Simulation summary

Calculations on lithium cyanamide [I4/mmm, tetragonal] (-1% biaxial strain in the (001) plane) with DFT-LDA yield a softest optical mode frequency at q = 0 (negative if unstable) of 294.8 cm⁻¹, a mean electronic dielectric constant ε∞ of 2.854, a directionally averaged long-wavelength refractive index of 1.689 and a signed birefringence (nε − nω) of 0.466. With SevenNet-l3i5 (machine-learned potential), we obtain for ZnLi2GeTe4 [I-42m, tetragonal] a softest optical mode frequency at q = 0 (negative if unstable) of 49.39 cm⁻¹. Calculations on SnCa2Ba [Cmcm, orthorhombic] with GGA-PBEsol yield a softest optical mode frequency at q = 0 (negative if unstable) of 50.29 cm⁻¹. Calculations on Bi4Ga4CdSe [R3m, rhombohedral] with PET-OMAD-S (machine-learned potential) yield a softest optical mode frequency at q = 0 (negative if unstable) of 19.28 cm⁻¹. Calculations on NiRu3 [P4/mmm, tetragonal] with GGA-PBEsol yield a softest optical mode frequency at q = 0 (negative if unstable) of 144.7 cm⁻¹. With SevenNet-l3i5 (machine-learned potential), we obtain for TaHfVO6 [P4_2nm, tetragonal] a softest optical mode frequency at q = 0 (negative if unstable) of -36.59 cm⁻¹. Calculations on Mg3Hg2Se2Te3 [Imm2] with MACE-MPA-0 (machine-learned potential) yield a softest optical mode frequency at q = 0 (negative if unstable) of 19.31 cm⁻¹. With r²SCAN, we obtain for V2U [Fd-3m, cubic] (+3% uniaxial strain along [001]) a softest optical mode frequency at q = 0 (negative if unstable) of 85.77 cm⁻¹. With GFN1-xTB (tight binding), we obtain for Ge5C3 [P-4m2, tetragonal] a softest optical mode frequency at q = 0 (negative if unstable) of -848.4 cm⁻¹. Calculations on LaRuMnSi2 [I-4m2] with PET-OMat-S (machine-learned potential) yield a softest optical mode frequency at q = 0 (negative if unstable) of 135.2 cm⁻¹. Calculations on Al2Co5Ir [Amm2, orthorhombic] with MACE-MPA-0 (machine-learned potential) yield a softest optical mode frequency at q = 0 (negative if unstable) of 72.42 cm⁻¹. Calculations on ordered PbS0.5Se0.5 [R3m, rhombohedral] with DFT-LDA yield a softest optical mode frequency at q = 0 (negative if unstable) of 53.49 cm⁻¹.